First-principles data

compound & space group & case & functional & result & observed \\
\hline
LiCuGa2S4 & Aem2 & - & PBEsol & mass density 3.701 g/cm3; lattice constant a 7.596 Å; unit-cell edge length b 7.521 Å & - \\
TaCu & Pm-3m & started as P4/mmm & r²SCAN & mass density 13.63 g/cm3; mean distance to the closest neighbouring atom 2.684 Å; lattice constant a 3.100 Å; min. NN distance for Cu 2.684 Å & - \\
Li3VNi3O8 & R-3m & - & PBE & mass density 4.433 g/cm3; mean distance to the closest neighbouring atom 1.960 Å; lattice constant a 5.793 Å; c lattice constant 14.54 Å; ⟨d⟩ from the V site to its 6 NNs 1.898 Å & - \\
GaPt7 & Fm-3m & - & PBEsol & mass density 20.04 g/cm3; mean distance to the closest neighbouring atom 2.760 Å; lattice constant a 7.807 Å; ⟨d⟩ from the Ga site to its 12 NNs 2.760 Å & - \\
Ru3CoNi8 & Pmmm & - & PBEsol & mass density 10.33 g/cm3; mean distance to the closest neighbouring atom 2.494 Å; lattice constant a 3.534 Å; unit-cell edge length b 3.565 Å; c lattice constant 10.61 Å; ⟨d⟩ from the Ru site to its 12 NNs 2.507 Å & - \\
Bi5SbS6 & P3m1 & - & PBE+D3(BJ) & mass density 7.163 g/cm3; mean distance to the closest neighbouring atom 2.814 Å; lattice constant a 4.072 Å; c lattice constant 21.94 Å; mean first-shell distance at the S site 2.842 Å & - \\
InGaNAs & P3m1 & - & PBEsol & mass density 6.023 g/cm3; mean distance to the closest neighbouring atom 2.181 Å; lattice constant a 3.744 Å; c lattice constant 18.64 Å; ⟨d⟩ from the N site to its 4 NNs 2.172 Å & - \\
LaCu2Si2 & I4/mmm & - & PBE & mass density 6.205 g/cm3; mean distance to the closest neighbouring atom 2.586 Å; lattice constant a 4.163 Å; c lattice constant 9.950 Å; ⟨d⟩ from the Cu site to its 4 NNs 2.439 Å & a = 4.152, c = 9.932 Å (ThCr2Si2 type, powder, 300 K, X-ray diffraction) \\
TaCoSi2 & Pmmm & - & PBEsol & mass density 9.497 g/cm3; mean distance to the closest neighbouring atom 2.578 Å; lattice constant a 3.519 Å; unit-cell edge length b 3.770 Å; c lattice constant 3.902 Å; ⟨d⟩ from the Ta site to its 12 NNs 2.640 Å & - \\
HfMo2SnS8 & C2/m & - & PBE & mass density 4.725 g/cm3; mean distance to the closest neighbouring atom 2.453 Å; lattice constant a 12.20 Å; unit-cell edge length b 6.680 Å; c lattice constant 7.654 Å; β (conventional cell) 122.8 degrees & - \\
LaAgLi & P-6m2 & - & PBE & mass density 5.640 g/cm3; mean distance to the closest neighbouring atom 2.950 Å; lattice constant a 4.769 Å; c lattice constant 3.793 Å; ⟨d⟩ from the Li site to its 3 NNs 2.753 Å & - \\
Ni5AuSn2 & Amm2 & - & PBEsol & mass density 11.26 g/cm3; mean distance to the closest neighbouring atom 2.569 Å; lattice constant a 4.307 Å; unit-cell edge length b 5.475 Å; c lattice constant 9.103 Å; ⟨d⟩ from the Ni site to its 12 NNs 2.663 Å & - \\
TiCoIrAl & Pmmm & - & PBE & mass density 9.973 g/cm3; mean distance to the closest neighbouring atom 2.606 Å; lattice constant a 3.306 Å; unit-cell edge length b 4.031 Å; c lattice constant 4.074 Å; ⟨d⟩ from the Ir site to its 12 NNs 2.698 Å & - \\
phi-AgIn2 & I4/mcm & +1.6% biaxial strain in the (001) plane & r²SCAN & mass density 8.234 g/cm3; mean distance to the closest neighbouring atom 2.927 Å & - \\
PdFe & P-3m1 & - & PBEsol & mass density 10.15 g/cm3; mean distance to the closest neighbouring atom 2.594 Å; lattice constant a 2.663 Å; c lattice constant 8.643 Å; ⟨d⟩ from the Fe site to its 12 NNs 2.628 Å & - \\
HfSi3O8 & C222 & - & r²SCAN & mass density 5.498 g/cm3; mean distance to the closest neighbouring atom 1.798 Å; lattice constant a 5.101 Å; unit-cell edge length b 9.012 Å; c lattice constant 5.134 Å; ⟨d⟩ from the Si site to its 6 NNs 1.810 Å & - \\